Tl4PoBr2 [I-42d, No. 122] / r2SCAN+rVV10 / nearest neighbours (Tl–Br) 3.27 Å / nearest neighbours (Tl–Po) 3.34 Å
Ba3ScIrO6 [R-3c, No. 167] / r2SCAN meta-GGA / mean Bader charge (Ba) 1.53 e / mean Bader charge (Sc) 2.00 e / mean Bader charge (Ir) 1.25 e / mean Bader charge (O) -1.31 e
BaCeAg2Cl8 [P-1] / r2SCAN+rVV10 / electron density of states mass 20 m_e / effective density of conduction states at 300 K 2.2e+21 per cm³ / distance to the next conduction band 0.01 eV / hole mass 3.2 m_e / hole density of states mass 5.9 m_e / effective density of valence states at 300 K 3.6e+20 per cm³
ScMgPd14 [P4/mmm, No. 123] / r2SCAN meta-GGA / reflectance (450 nm) 58 % / reflectance (550 nm) 62 % / reflectance (633 nm) 65 % / reflectance (650 nm) 65 %
Hf4CoGa [I422, No. 97] / r2SCAN meta-GGA / net moment 0.09 μB per atom
ScHf2Ir4Zn [R-3m, No. 166] / r2SCAN meta-GGA / wavelength (dip in reflectance) 500 nm / reflectance (dip in reflectance) 39 %
Cu2AgSn4 [R-3m, No. 166] / r2SCAN meta-GGA / bulk modulus 74 GPa
Sc2MgPt2 [Immm, No. 71] / r2SCAN meta-GGA / permittivity at 633 nm (ε1) -1.8 / permittivity at 633 nm (ε2) 14